| Compound | Case | Theory | Remark | Result |
|---|---|---|---|---|
| SiO₂(101) surface in the α-cristobalite phase with a silanol number of 4.9 OH/nm² (single silanols) | etch step (*O)2SiF2 + HCOOH(g) → (*O)SiF2(OCHO) + *OH (HCOOH breaking the Si-O back bond; once the site has reacted with 1 HF), computational cell spanning 1.63 nm² in the surface plane | RPBE//r2SCAN+rVV10 | r2SCAN+rVV10 missed its lab check on barriers; a higher saddle may lie on the way | barrier height ΔE‡ above the adsorbed pre-reaction complex 1.11 eV; transition-state energy relative to the separated reactants 0.88 eV; back-reaction barrier 0.10 eV; effective barrier (largest energy rise from an earlier to a later state along the pathway) 1.22 eV |
| amorphous Si₃N₄ with surface densities of 4.3 NH₂ and 4.3 NH per nm² | reaction N-H* + SiH3Cl → N-SiH3* + HCl, cell footprint 1.16 nm² | rev-vdW-DF2//r2SCAN+rVV10 | r2SCAN+rVV10 missed its lab check on barriers; its edge-sharing tetrahedra may be unusually reactive; one patch of a glass that a learned potential made; the slab has a lower form | barrier height measured from the adsorbed state 0.66 eV; transition-state energy relative to the separated reactants -0.15 eV |
| Si0.5Ge0.5(100), with OH on each dimer's Si and H on its Ge, on alternate sides of the row | reaction BuSH → SBu* + H* (by S-H scission, opening one of the surface's Si-Ge bonds; BuSH = butanethiol), cell footprint 1.22 nm² | ωB97M-V//r2SCAN+rVV10 | r2SCAN+rVV10 missed its lab check on barriers; one random arrangement of the alloy | barrier height measured from the adsorbed state 1.33 eV; transition-state energy relative to the separated reactants 0.66 eV |
| hydroxylated monoclinic HfO₂(1̄11) with 2.3 terminal and 2.3 bridging OH/nm² | reaction O-H* + Si(nPr)Cl3 → O-Si(nPr)Cl2* + HCl (first ligand exchange), cell cross-section 1.31 nm² parallel to the surface | HSE06-D3(BJ)//r2SCAN+rVV10 | r2SCAN+rVV10 missed its lab check on barriers; a lower path may exist | E_a from the start of the path 0.44 eV; transition-state energy relative to the separated reactants -0.11 eV; reverse activation energy from an intermediate 1.98 eV; max(E_j − E_i) over all states i and later states j of the reaction path, including the desorbed state 0.89 eV |
| bare Mo(110) | reaction [C6H17N2Si]* + MoO2(acac)2 → acac* + [C6H17N2Si]MoO2(acac)* (MoO2(acac)2 = bis(acetylacetonato)dioxomolybdenum) at a full inhibitor layer of bis(dimethylamino)dimethylsilane (bound by SiMe2(NMe2)2 → SiC6H17N2* + ½ H2; 2.0 per nm²), 1.54 nm² cell | rev-vdW-DF2//r2SCAN+rVV10 | not checked against measurements; from a constrained structure, not a true saddle; the adsorbed precursor is ionized, so this holds only at about one per cell | barrier height measured from the adsorbed state 4.01 eV |
| 2×1-reconstructed Si(100) with both atoms of each dimer terminated by one H apiece | reaction Si-H* + Hf(NEtMe)4 → Si-Hf(NEtMe)3* + HNEtMe (Hf(NEtMe)4 = tetrakis(ethylmethylamido)hafnium), cell footprint 1.18 nm² | optB88-vdW//r2SCAN+rVV10 | r2SCAN+rVV10 missed its lab check on barriers; crowded by its periodic images | barrier height measured from the adsorbed state 0.61 eV; transition-state energy relative to the separated reactants -0.45 eV |
| clean (0001) surface of Ru | reaction NMe2* → NMe* + CH3* (ligand's decomposition on a metal; following HNMe2 → NMe2* + H), cell cross-section 1.01 nm² parallel to the surface | rev-vdW-DF2//r2SCAN+rVV10 | a lower path may exist | activation barrier 1.41 eV; reverse barrier height E_b,rev 2.31 eV |
| clean (100) surface of TiN | reaction MoCl5 → MoCl5* (between the inhibitors) at a full inhibitor layer of benzotriazole (bound by benzotriazole → C6H4N3* + ½ H2; 5.0 per nm²), less one molecule per cell,, cell footprint 1.78 nm² | rev-vdW-DF2//r2SCAN+rVV10 | not checked against measurements; its electronic state is in doubt; the adsorbed precursor is ionized, so this holds only at about one per cell; the top may be a constrained point on the way into the layer | barrier height measured from the adsorbed state 1.66 eV |
| otherwise H-covered diamond(111) | reaction C2H2(g) → C2H2* (addition to dangling bonds; one C atom bonds to each site) at two neighbouring top atoms (bare C and bare C), 0.88 nm² cell | HSE06-D3(BJ)//r2SCAN+rVV10 | r2SCAN+rVV10 missed its lab check on barriers; a spin crossing wasn't calculated; its electronic state is in doubt | ΔE‡ (from the adsorbed state) 0.08 eV; reverse barrier height E_b,rev 4.55 eV; overall reaction barrier, maximum energy rise from any state to a subsequent state 0.08 eV |
| 4H-SiC(0001), with one OH on each top Si atom | etch step (*C)3Si(OH) + HF(g) + HF(g) → (*C)3SiF + HF(g) + H2O(g) (HF replacing OH, with a second HF as the proton's relay), simulation cell with a 0.98 nm² cross-section parallel to the surface | ωB97M-V//r2SCAN+rVV10 | r2SCAN+rVV10 missed its lab check on barriers; on the hexagonally stacked one of this polytype's two terraces | barrier height measured from the adsorbed state 2.03 eV; transition-state energy relative to the separated reactants 1.06 eV; E_a,rev (from the adsorbed products) 2.13 eV |
| amorphous TiO₂ with 4.1 OH/nm² | reaction BuPO3H2 → O2P(OH)Bu* + H* (by O-H scission; BuPO3H2 = butylphosphonic acid), cell footprint 1.46 nm² | HSE06-D3(BJ)//r2SCAN+rVV10 | r2SCAN+rVV10 missed its lab check on barriers; one patch of a glass that a learned potential made | barrier height measured from the adsorbed state 0.39 eV; transition-state energy relative to the separated reactants -1.93 eV |
| Si₂₂C₂₂O₃₃H₆₆ supercell representing low-k OSG (SiCOH) with one terminal methyl per Si | reaction Si-O + NH3 → Si-NH2 + H-O of one molecule with one Si-O bond, attack on Si bonded to 3 O and 1 C, cleaving one 1.63 Å bond to O that bridges 2 Si at 140°, site chosen for low TS energy | r2SCAN on r2SCAN+rVV10 geometries | barely checked against measurements; the glass is a bond-switching model; other bonds change too; probably about 0.2 eV too low, to judge by coupled cluster on molecules | activation barrier ΔE‡ referenced to the molecule's most stable precursor state at the bond 0.92 eV |